Simulation summary

An O atom (in CHCl2HfO2; bonded to C and Hf; one of 2 alike) of the adsorbed product of the step O-HfCl3* + HCOOH → O-HfCl2(O2CH)* + HCl (earlier: HfCl4 binds at O-H and loses Cl as HCl) on (101) face of alpha-cristobalite SiO2 carrying 4.9 hydroxyls per square nanometre as single silanols (coverage 0.61 per nm²) was studied in HSE06 ΔSCF on r²SCAN+rVV10 geometries (remark: not checked against measurements; the product may have lower forms), where its EB(O 1s) − EB(O 1s, O bonded to C in HCOOH gas) equals -0.33 eV.
The initial uptake of tricarbonyl(2,3-dimethylbutadiene)ruthenium after the inhibitor bis(dimethylamino)dimethylsilane (100 Pa; a full layer wherever it stays) on bare Ru(0001) versus methylated amorphous SiO2 (a model of SiOCH), with 2.8 Si-CH3 and 1.4 OH per nm² (precursor at 10 Pa) was studied in transition-state theory on rev-vdW-DF2//r²SCAN+rVV10 (no better than guessing on published processes) (remark: this method missed its lab check on sticking probabilities; first steps on ideal surfaces, not a film's selectivity; one patch of a glass that a learned potential made; the slab may have a lower form; this approach missed its lab check on selectivity; uptake on Ru(0001) may be too high; uptake on SiOCH may be too high), where its log10 of the uptake rate ratio of Ru(0001) to SiOCH at 150 °C equals 3.0, its log10 of the uptake rate ratio of Ru(0001) to SiOCH at 250 °C equals 2.4 and its log10 of the uptake rate ratio of Ru(0001) to SiOCH at 350 °C equals 2.0.
the isolated neutral Ta–Pt diatomic system (lowest electronic state found, the interaction energy over the bare nuclei's repulsion) was studied in scalar-relativistic r²SCAN (remark: not checked against measurements; lacks spin-orbit coupling, which matters here), where its screening function at r = 1.1 Å equals 0.00234, its screening function at r = 1.2 Å equals 0.00155, its screening function at r = 1.3 Å equals 0.00101, its screening function at r = 1.4 Å equals 0.000638, its screening function at r = 1.5 Å equals 0.000377 and its screening function at r = 1.6 Å equals 0.000197.
The H_{i}-O_{i} associate in sapphire (aluminum oxide) (charge -1, C1 symmetry, local vibrational mode: the 4th highest of 5) was studied in r2SCAN meta-GGA (remark: its lab check passed, but had no case like this), where its harmonic vibrational wavenumber equals 1004 cm^-1, its ¹⁸O-labelled mode wavenumber in the harmonic approximation (label replacing the ¹⁶O of the defect) equals 994 cm^-1 and its ω_harm (¹⁶O → ¹⁸O at an O 2.14 Å from the defect O) equals 978 cm^-1.
the reaction of adsorbed RhH(PF3)4 with adsorbed H to form adsorbed Rh(PF3)4 and H2 on silicon-terminated RhSi(011) (MnP-type structure with b < a < c) was studied in harmonic transition-state theory on RPBE//rev-vdW-DF2, where its log10 of the forward reaction rate per site in s⁻¹ at unit coverages and 200 °C equals 0.7, its log10 of the forward reaction rate per site in s⁻¹ at unit coverages and 300 °C equals 2.6, its log10 of the forward reaction rate per site in s⁻¹ at unit coverages and 400 °C equals 4.0 and its base-10 logarithm of the per-site reverse rate constant in s⁻¹ at 300 °C and unit coverages equals 8.3.
Within ωB97M-V/SMD//B3LYP-D4 with no outer waters, the aqueous conversion of [Co(HO2)(O2)(H2O)4] (octahedral, quintet, ligand bound by 2 O, protonated at O) to [Co(HO2)(O2)(H2O)3] (octahedral, singlet, ligand bound by 3 O, protonated at O) (balanced by liquid water; ligand, in any protonation state: peroxide) (remark: not checked against measurements; a ligand is largely a radical, so the oxidation state is only formal) is found to have a standard-state Gibbs free energy change (25 °C) of 60.3 kJ mol⁻¹.
CH2C* → CH2* + C* on Co(0001) was studied in harmonic transition-state theory on r²SCAN+rVV10//rev-vdW-DF2 (remark: the same calculation in rev-vdW-DF2 missed its lab check on barriers), where its decadic logarithm of the forward rate coefficient in s⁻¹ at 200 °C equals -3.3, its decadic logarithm of the forward rate coefficient in s⁻¹ at 300 °C equals -0.5, its decadic logarithm of the forward rate coefficient in s⁻¹ at 400 °C equals 1.5 and its base-10 logarithm of the per-site reverse rate constant in s⁻¹ at 300 °C and unit coverages equals 8.0.
a lone ruthenium adatom on Ru(10-10) was studied in r²SCAN+rVV10 (remark: this method missed its lab check on metal adatoms; functionals disagree on its spin; the slab's magnetism may be an artefact), where its adatom adsorption energy E_ads (gas-phase atom as zero, negative if bound) equals -5.788 eV.